{"formula": "indium monophosphide (InP)", "sg": "F-43m, cubic", "case": "substitutional Ga on the P site at a perfect screw dislocation, Burgers vector 1/2⟨110⟩, line along ⟨110⟩, core structure: glide set, reconstructed with a double period, one defect per 16.7 Å of line", "xc": "HSE06 on r2SCAN geometries", "remark": "not checked against measurements", "thermodynamically stable defect charge state at the core, midgap Fermi level [e]": 0.00, "stable q (bulk site, E_F − E_V = E_g/2) [e]": 0.00, "(0/-1) transition level above the bulk valence band maximum for the defect at the dislocation core [eV]": 1.16, "charge transition level ε(+1/0) in the bulk, relative to the VBM [eV]": 0.52, "charge transition level ε(0/-1) in the bulk, relative to the VBM [eV]": 0.77, "charge transition level ε(-1/-2) in the bulk, relative to the VBM [eV]": 1.09}
{"formula": "gas-phase dissociative electron capture by [GeH₂(py)] producing H⁻ and neutral [GeH(py)]", "case": "py: pyridine", "xc": "B2GP-PLYP-D3(BJ)//ωB97X-D3(BJ)", "remark": "not checked against measurements", "E_th (thermochemical, 0 K) [eV]": 2.34}
{"formula": "low-density amorphous structure of InGaZnO₄ at 5.24 grams per cubic centimetre", "case": "interstitial H (charge 0; as H on metal; nearest metals Zn at 1.7 Å, Zn at 2.3 Å, Zn at 2.9 Å, Ga at 3.1 Å and In at 3.4 Å)", "xc": "r2SCAN", "remark": "not checked against measurements; a learned potential made the glass; this form is never the stable one in HSE06", "standard deviation of the full EPR spectrum due to In, Ga and H hyperfine splittings [mT]": 19.2, "standard deviation σ of the entire In, Ga and H hyperfine pattern in ESR after removing the nucleus with the largest contribution [mT]": 4.3, "normalized participation ratio of the spin density (~170-atom cell)": 0.030}
{"formula": "bare TiN(100)", "case": "ordered monolayer of the carboxylic acid C11H5F17O2 (R-COOH → RCOO* + ½ H2, R = 1H,1H,2H,2H-perfluorodecyl), 2.8 molecules per nm², 1 per cell", "xc": "optB88-vdW on rev-vdW-DF2 geometries", "remark": "not checked against measurements", "energy change per molecule on reaction of the gas with the uncoated surface (negative if energy is released) [eV]": -3.44}